Calculated properties

PBEsol on HSE06 geometries run on 4H-SiC [P63mc], Si on C's site next to a vacancy of C, 4H polytype, charge +1, spin 1/2, on the quasi-cubic site of C and the quasi-cubic site of C, about C1 symmetry, nucleus: Si with 3 C at 1.85 to 1.89 Å, 3.2 Å from the atom with the most spin finished: net spin on the atom (in its Voronoi cell) = 0.142 electrons
r²SCAN on HSE06 geometries run on diamond cubic elemental silicon, aluminum in an interstitial position (Al_i), charge +2, spin 1/2, about Td symmetry, nucleus: Si with 4 Si at 2.35 to 2.36 Å, 9.73 Å from the atom with the most spin, mean of 12 alike finished: net spin on the atom (in its Voronoi cell) = 0.004 electrons